Calculated properties

crystal	symmetry	case	method	remark	⟨vF⟩ [×10⁵ m/s]
Y3AlC	Pm-3m	r2SCAN structure	HSE06	its Fermi surface is small, so slight doping could change this greatly	3.38
fcc La	Fm-3m	r2SCAN structure	PBEsol	the structure isn't fully relaxed; the lattice has imaginary phonons at 295 K in one or more functionals	4.48
cubic TaC	-	r2SCAN structure	r2SCAN+SOC	-	10.1
epsilon-Au3In	-	r2SCAN structure, axes a < c < b	LAK	-	13.7
Nb3Ga2	P4/mbm	r2SCAN structure	HSE06	-	5.90
La3Pt3Bi4	I-43d, No. 220	r2SCAN structure	r2SCAN+SOC	without dispersion, so weakly bound layers or chains may lie too far apart	1.37
CaGa2Al2	I4/mmm, No. 139	r2SCAN structure	r2SCAN	-	8.11
Pd5Bi2	C2/m, No. 12	r2SCAN structure, axes b < c < a	LAK	-	5.74